Calculated properties

Ir in Fm3̄m, silver on an iridium site at a coherent twin boundary (CTB) on (111) | PBEsol on r²SCAN geometries (remark: not checked against measurements) | segregation energy at the site closest to the fault plane (negative = bound) -0.162 eV
the reaction SiBr3Cl* → SiBr3* + Cl* on Si-terminated Mo3Si(110) | harmonic transition-state theory on rev-vdW-DF2 (remark: this method missed its lab check on barriers; DFT didn't follow the whole path) | log10(k1/s⁻¹), forward step, T = 200 °C 10.4 | log10(k1/s⁻¹), forward step, T = 300 °C 10.7 | log10(k1/s⁻¹), forward step, T = 400 °C 11.0 | log10(k_rev/s⁻¹) at 300 °C, per site at unit coverages -1.9 | common logarithm of the reaction probability per molecule striking the surface from the gas at 300 °C -1.1
bare Co(0001), C atom (in C4H10Al; bonded to 3 H and C; one of 2 alike) of reacted AlEt3 (split into C4H10Al (on Co) and C2H5 (on Co)), coverage 1.19 per nm² | RPBE ΔSCF on r²SCAN+rVV10 geometries (remark: its lab check passed, but had no case like this; other products may be lower) | C 1s BE (vs. EF, one-point calibration to experiment) 284.32 eV
Hf-for-Al substitution at the (101̄0) 180° domain wall of wurtzite-structure AlN, zigzag IDB* kept flat while moving past a defect of charge +1, one per 92 Å² of wall, crystal biaxially strained by -2% in the basal plane | r²SCAN on r²SCAN+rVV10 geometries (remark: not checked against measurements; uncorrected for its images' field, which can attract the wall) | easier-direction activation barrier for a domain-wall step across the defect 3.479 eV | energy barrier for the domain wall to step through the defect in the harder direction 3.617 eV | Ea for domain-wall motion past the defect (overall, easy direction) 3.866 eV | overall energy barrier for the domain wall to pass the defect, harder direction 3.867 eV
HfZrO4 in P-1, Br on O's site, an ordered alloy, on the 2i site with 1 Hf + 2 Zr + 1 O neighbours at a mean 2.20 Å, with the pure elements as reservoirs | r²SCAN with HSE06 band edges (remark: not converged with the cell's size; not checked against measurements) | defect formation energy E^f for a mid-gap Fermi level 5.55 eV | thermodynamically stable charge state at EF = E_VBM + Eg/2 1 e
Si–O bond cleavage in Si(OH)₃-OGa(OH)₂(H₂O) (gallium silicate cluster model) by HF with H₃O⁺ in aqueous solution, 3 extra explicit H2O, [preassociated etchant] = 1 M, associative mechanism | LC-ωPBE-D3(BJ)/SMD//B3LYP-D4 (remark: this method missed its lab check; in ωB97M-V/SMD it lies below a neighboring minimum, so is no barrier from that side; includes the metal's uptake of water; the metal may hold too few waters; forms with a further bridge, which can be much lower, were left out) | Gibbs free energy of the fourth transition state (H transfer) relative to the separated reactants at 25 °C 0.0 kJ/mol
gas-phase dissociative ionization e⁻ + InMe2(Me-amd) → InMe2⁺ + Me-amd + 2 e⁻, Me-amd: N,N'-dimethylacetamidinato | r²SCAN-D4//ωB97X-D3(BJ) (remark: not checked against measurements) | Eth (thermochemical, 0 K) 9.29 eV
a-SiOₓ (x = 1.75, Si₄₀O₇₀ model), reaction Si-O + HF → Si-F + H-O of one molecule with one Si-O bond, one bond selected for low E_product, r = 1.63 Å, θ(Si–O–Si) = 139°, nearest neighbors of attacked Si: 4 O, of leaving O: 2 Si | transition-state theory on r²SCAN+rVV10 (remark: not checked against measurements; the glass is a bond-switching model; no tunnelling or back reaction) | pre-exponential factor including the ZPE term at 900 °C (log10 of the value in s⁻¹) 11.9
quartz (SiO₂) in P3₂21, C at the O position, lowest-energy configuration for each charge state | DD-r²SCAN (remark: not checked against measurements) | ε(0/−) − Ev 7.03 eV | pressure coefficient of the energy separation from the VBM up to the (0/-1) level -10 meV/GPa | pressure coefficient of EC − ε(0/-1) 139 meV/GPa
a-InGaZnO (In:Ga:Zn = 4:2:3), O atom (bonded to 4 Zn; 3.35 Å from the defect) at an O vacancy holding one H (charge +1; as H on metal; the missing O was bonded to 1 In, 1 Ga and 2 Zn; nearest metals Zn at 1.9 Å, Zn at 2.0 Å, Ga at 2.9 Å, Ga at 3.0 Å and In at 3.7 Å) | r²SCAN (remark: not checked against measurements; a learned potential made the glass; includes a lasting rearrangement of the glass; without the cell's charged background, about 0.2 eV higher per unit of positive charge; with the core hole its sign may differ) | initial-state oxygen 1s core-electron binding energy minus its mean value in the film without defects 0.16 eV | initial-state O 1s core-level shift (CLS) from the same atom's binding energy in the pristine structure 0.00 eV
gallium zinc oxide (amorphous, 1 Ga per 2 Zn), O atom (neighbours Ga at 1.86 Å (which has 4 O), Ga at 1.88 Å (4 O), Zn at 2.02 Å (4 O); 3.78 Å from the defect) at an O vacancy (charge 0; the missing O was bonded to 1 Ga and 2 Zn; nearest metals Zn at 1.4 Å, Ga at 1.5 Å, Zn at 2.2 Å, Ga at 3.2 Å and Ga at 3.5 Å) | LAK ΔSCF on r²SCAN geometries (remark: not checked against measurements; a learned potential made the glass) | O 1s XPS binding energy shift vs. the mean over O atoms in the defect-free film 0.52 eV
a-Si:H (10% H, H₁₂Si₁₀₈ cell), reaction Si-H + HF → Si-F + H2 of one molecule with one Si-H bond, at one 1.49 Å bond picked for a low transition state, with the attacked Si bonded to H at 1.49, H at 1.49, Si at 2.30 and Si at 2.30 Å, and the leaving H to Si at 1.49 Å, the 1st of 2 such | r²SCAN on r²SCAN+rVV10 geometries (remark: barely checked against measurements; a learned potential made the glass; other bonds change too; probably about 0.2 eV too low, to judge by coupled cluster on molecules; the highest of 2 saddles) | activation energy relative to the molecule's lowest-energy state next to the bond 1.32 eV
am-Al₂O₃ with a surface OH concentration of 7.2 per nm², surface O atom (bonded to H and 2 Al; donating an H bond to O; 2.5 Å below the adsorbate-free surface's top heavy atom) beside the adsorbed product of the step O-H* + HfCl4 → O-HfCl3* + HCl, θ = 0.90 nm⁻² | r²SCAN on r²SCAN+rVV10 geometries (remark: one small patch, and a learned potential made the glass; the surface is metastable, as it has a lower form; the product may have lower forms) | net Bader charge of the oxygen atom in the ground state -1.55 e | Bader charge on O in the core-hole state, including the charge of the hole -0.91 e
reaction Ti(N(CH3)2)2Cl* + Al(CH3)2Cl2* → Ti(N(CH3)2)2(CH3)Cl* + Al(CH3)Cl2* on Al-terminated γ-TiAl(110) | optB88-vdW//rev-vdW-DF2 (remark: this method puts whole depositions too far uphill) | energy change of the surface reaction, each species adsorbed on its own -0.10 eV
tetragonal P42/nmc HfO₂ with Ti substituting 6.25% of the cations, on a (111) polar-phase template at +2% epitaxial strain, in its own energetically favored orientation, one Hf₃₀Ti₂O₆₄ quasirandom configuration | GGA-PBEsol (remark: the same calculation in r2SCAN+rVV10 missed its lab check; the tetragonal cell is distorted, and is tetragonal only on average) | one third of the trace of the static dielectric tensor at fixed strain 41.8 | zero-frequency out-of-plane permittivity, strain-clamped, with the fourfold axis roughly 55° from the film normal 36.6 | lowest principal static dielectric constant at constant strain 19.8 | middle principal static relative permittivity at fixed strain 36.7 | highest principal component of the static clamped-strain permittivity 68.9
reaction Cu(hfac)(cod)* + O* → Cu(CF3C(O)CC(CF3)O)(cod)* + OH* on Cu(111), cod: 1,5-cyclooctadiene, hfac: hexafluoroacetylacetonate | RPBE//rev-vdW-DF2 (remark: this method puts whole depositions too far uphill) | energy change of the surface reaction, each species adsorbed on its own 0.44 eV